Computed values

formula, system, theory, remark, result
amorphous InGaZnO4 of low density (5.53 g/cm³), "O atom (bonded to 2 In and 2 Ga; 2.80 Å from the defect) at an O vacancy holding two H (charge 0; as two H on metals; the missing O was bonded to 2 In and 1 Zn; nearest metals In at 2.0 Å, Zn at 2.1 Å, In at 2.1 Å, Zn at 3.6 Å and Zn at 3.6 Å)", DFT (r2SCAN), not checked against measurements; a learned potential made the glass; with the core hole its sign may differ, "initial-state O 1s core-level binding energy shift relative to the O average in the defect-free film 0.45 eV; O 1s binding energy shift without final-state effects, relative to the same atom in the absence of the defect -0.15 eV"
"titanium-doped Hf0.5Zr0.5O2, monoclinic P21/c polymorph, 6.25% cation-site doping", "in-plane cell vectors of the polar phase's (001) plane scaled by 0% biaxial strain, own orientation of lowest energy, one special quasi-random Hf15Zr15Ti2O64 cell", DFT (LDA), not checked against measurements, shortest axis of the pseudocubic unit cell 4.976 angstrom; intermediate axis length of the pseudocubic unit cell 5.185 angstrom; pseudocubic long-axis length 5.203 angstrom
zircon-type hafnium orthosilicate, "yttrium replacing hafnium, lowest formation energy configuration for each q", DD-r2SCAN, the supercell may bias an open shell's anisotropy; not checked against measurements, "P_min (q = 0), lowest principal value of the elastic dipole tensor P_ij (P > 0 for expansion) 13.4 eV; second-largest principal component of the elastic dipole tensor for charge state 0 (positive if the defect expands the lattice) 15.4 eV; highest principal component of the elastic dipole tensor, P_max (charge state 0, positive for expansion of the host) 18.9 eV"
gaseous BCl3(OH2), name: aquatrichloroboron, r2SCAN-D4//ωB97X-D3(BJ), not checked against measurements, vertical ionization energy 10.16 eV; ionization energy (adiabatic) 9.98 eV; AEA to a weakly bound anionic complex of fragments 1.01 eV; vertical detachment energy (VDE) of the anion as a loosely bound fragment complex 5.10 eV
"dissociative electron ionisation of an isolated RhBr3 molecule giving neutral RhBr2, Br⁺ and 2 outgoing electrons", -, B2GP-PLYP-D3(BJ)//ωB97X-D3(BJ), not checked against measurements; a ground state's spin is unsure, thermochemical threshold at 0 K 13.82 eV
"m-HfO2(-111) surface with mixed hydroxylation, 2.3 bridging and 2.3 terminal OH per nm²", "reaction O-H* + MoCl5 → O-MoCl4* + HCl (first ligand exchange), 1.31 nm² slab cell", r2SCAN+rVV10, other bonds change too, zero-point energy correction to the reaction energy from the separated reactants to the separated products -0.13 eV
Ga-Zn-O in the amorphous phase (Ga:Zn at. ratio 1:1), "O atom (bonded to 2 Ga and 1 Zn; 3.81 Å from the defect) at interstitial H (charge -1; as H on metal; nearest metals Zn at 1.6 Å, Zn at 1.9 Å, Ga at 2.2 Å, Ga at 3.0 Å and Ga at 3.1 Å)", HSE06 on r2SCAN geometries, such values missed their lab check; a learned potential made the glass; usually not the lowest form at this charge, C_Q(¹⁷O) 4.94 MHz
0.25 ML O(hcp)-(2×2)/Ru(0001) + 15.9 F(ads) per nm², "removal of one surface atom as RuO2F2(g), lateral cell area of 1.01 nm²", RPBE//r2SCAN+rVV10, "not checked against measurements; a rebuilt layer, which a real surface needn't reach; an upper bound", "E_removal (easiest site found, any ligands from the surface) 1.43 eV"